DFT results

PBEsol gives tetragonal ZrCoGe(1 0 0) surface in P4/nmm (film 5.7 angstroms in thickness) a work function φ of 3.89 eV.
PBEsol gives V$_{Zn}^{×}$ (5-fold site) in tetragonal Ba$_2$CuZn$_3$Sn$_4$ in P$\bar{4}$m2 (30 atoms/cell) (remark: doubtful) a DOS within ~0.4 eV of E$_F$ of 0.360 states/eV per atom.
optB88-vdW gives rhombohedral CaCu$_3$(11$\bar{2}$0) surface in R$\bar{3}$m (film 8.2 angstroms in thickness) a surface energy of 1.38 J m-2.
r2SCAN gives F$_{i}^{×}$ in cubic Rb$_2$CaZnF$_6$ in Fm$\bar{3}$m (40 atoms/cell) a cell spin magnetic moment of 1 μB and a highest spin moment of any atom of 0.507 μB.
r2SCAN predicts that Mg substituting for Sc (next to 12 Al, 1 Hf and 3 Sc) in Sc3HfAl8 in R3m (1 in 12) has an a-axis length of 5.315 angstrom, a cell parameter along the c axis of 26.08 angstrom, an avg. dopant–NN distance (16 neighbors) of 3.173 angstrom and a relative change in volume per atom of 0.052 %.
r2SCAN predicts that Cu$_{Zn}$ (site 1 of 2) in tetragonal Zn$_2$SnSiAs$_4$ in I$\bar{4}$ (substituted fraction x = 1/8) (remark: doubtful) has a substitutional energy of 1.01 eV.
PBEsol gives Ru$_{Cu}^{×}$ (site 8 of 8) in trigonal RuNiCu$_8$Al$_2$ in P3m1 (36 atoms/cell) a DOS within ~0.4 eV of E$_F$ of 0.561 states/eV per atom.
r2SCAN predicts that tetragonal Rb$_2$NiCl$_5$(1 0 0) surface in I4mm (film 14.1 angstroms in thickness) has a theoretical electronic band gap of 0.80 eV.
MS1 gives Al$_{Nb}^{×}$ in trigonal NbWAlC in P$\bar{3}$m1 (32-atom supercell, elemental reference states) (remark: doubtful: it includes the strain energy of another functional's geometry) a defect formation enthalpy ΔH$_f$ of 1.52 eV.
MACE-MPA-0 (machine-learned potential) gives orthorhombic TiNi$_2$CuAl$_2$ in Amm2 a shear modulus (VRH average) of 32.01 GPa, an E$_{VRH}$ of 89.47 GPa, a Poisson's ratio (Voigt–Reuss–Hill average) of 0.397, a speed of sound (longitudinal, polycrystalline) of 5.565 km s⁻¹, a shear sound speed (polycrystalline) of 2.297 km s⁻¹ and a Debye temperature Θ$_D$ from the average sound velocity of 330.0 K.
TM gives the (001) surface of FePSe in P21/c (10.6 Å film) (remark: doubtful: the gap is so narrow that the bands may be crossed or inverted) a theoretical minimum direct band gap of 0.156 eV.
PET-OMAD-S (machine-learned potential) gives tetragonal PtAg$_8$ in I4/mmm (remark: without LO-TO splitting) an ω$_{max}$(Γ) of 166 cm⁻¹.
WC gives AgZnCdTlS4 in I-4 a formation energy of -0.42 eV/atom.
PBEsol predicts that orthorhombic CoNi$_{14}$Cu in Amm2 has an a-axis length of 8.031 angstrom, a lattice parameter b of 4.903 angstrom and a cell parameter along the c axis of 8.486 angstrom.
HISS gives the (100) surface of MnPdNiGa in I-4m2 (5.7 Å film) a total magnetic moment per atom of 1.22 μ_B/atom.
SevenNet-0 (machine-learned potential) predicts that Nb$_{Ta}$ in tetragonal Hf$_3$TaMn$_4$ in P4/mmm (substituted fraction x = 1/4) has a substitutional energy of 0.19 eV.
r2SCAN+SOC gives monoclinic Hf$_2$RuAu$_6$(0 0 1) surface in C2/m (film 12.4 angstroms in thickness) (remark: doubtful: it includes the strain energy of another functional's geometry) a surface energy of 1.54 J m-2.
TPSS predicts that monoclinic CsAuTe$_2$Se in C2/c has an effective mass of electrons of 0.90 m_0.
r2SCAN+rVV10 predicts that Zn$_{Ag}$ in tetragonal AgAlSe$_2$ (silver aluminium diselenide) in P$\bar{4}$m2 (substituted fraction x = 1/8) has a substitutional energy of 0.68 eV.
r2SCAN gives In$_{Si}$ (site 4 of 7) in trigonal MoSi$_7$C$_8$ in P3m1 (14.3% In-doped) an a-axis length of 3.124 angstrom, a cell parameter along the c axis of 21.38 angstrom, an avg. dopant–NN distance (4 neighbors) of 2.166 angstrom and a relative change in volume per atom of 6.079 %.
HSE06 predicts that tetragonal LaCuZnGa$_2$ in I$\bar{4}$m2 has a DOS within ~0.4 eV of E$_F$ of 0.331 states/eV per atom.
PBEsol+D3(BJ) gives Cu2SiS2Se in Imm2 (remark: doubtful: it includes the strain energy of another functional's geometry) a formation energy of -0.42 eV/atom.
r2SCAN gives tetragonal Hg$_2$SeTe(1 0 0) surface in P$\bar{4}$m2 (film 15.7 angstroms in thickness) a surface energy of 0.16 J m-2.
PET-OMat-S (machine-learned potential) gives monoclinic Cu$_2$CdGeSeTe$_3$ in Cm an atomic volume of 28.0 Å³/atom.
MS0 gives hexagonal Nb$_{12}$AlSi$_5$C$_6$ in P$\bar{6}$2m a mixing energy relative to Nb$_2$AlC and Nb$_2$SiC in the P63/mmc structure of 5.982 meV atom⁻¹.
PBEsol gives tetragonal ScRhAu$_2$(1 0 0) surface in I4/mmm (film 7.8 angstroms in thickness) a DOS within ~0.2 eV of E$_F$ of 0.562 states/eV per atom.
r2SCAN+rVV10 predicts that CrMoCN in P-3m1 has a DOS within ~0.2 eV of E$_F$ of 0.383 states/eV per atom.
MACE-MPA-0 (machine-learned potential) gives Mn3V2PtC2 in Cm a bulk modulus B of 211 GPa.
r2SCAN+D3(BJ)-ATM gives V$_{Ag}^{×}$ (site 2 of 9) in monoclinic Ag$_9$Cu$_3$Sn$_4$ in Pm (32 atoms/cell) (remark: doubtful: the k-mesh, or the interpolation on it, may be too coarse) a DOS within ~0.4 eV of E$_F$ of 0.288 states/eV per atom.
PBEsol gives a neutral Sb vacancy (site 2 of 5) in In3Al2Sb5 in Cm (30-atom cell) a theoretical E$_{gap}$ (HOMO-LUMO) of 0.000 eV.
HISS predicts that the (100) surface of Mg3Hg2Se5 in I-4m2 (8.5 Å film) has an ionization energy of 6.36 eV.
PET-OMat-S (machine-learned potential) predicts that Ni$_{P}^{×}$ in orthorhombic HfNiP in Pnma (24-atom supercell, elemental reference states) has a defect formation enthalpy ΔH$_f$ of 1.79 eV.